* Mo3Ta3B4 (space group No. 38): DFT (r2SCAN) DOS at the Fermi level (SOC included) 0.34 per eV per atom
* Ba2PtAu (space group Amm2): DFT (r2SCAN) DOS at the Fermi level (SOC included) 0.56 per eV per atom
* Pt2Ru3Y8 (space group No. 65): DFT (r2SCAN) DOS at the Fermi level (SOC included) 0.56 per eV per atom, SOC-corrected cohesive energy 5.33 eV/atom
* Mg6Sb5 (space group No. 167): r2SCAN+rVV10 DOS at the Fermi level (SOC included) 0.53 per eV per atom